First-principles data

BiPt2SbSe2 (Pm, no. 6)
functional: r²SCAN
enthalpy of mixing ΔH_mix from the Pmn21 end members PtSbSe and PtBiSe: -0.546 meV atom⁻¹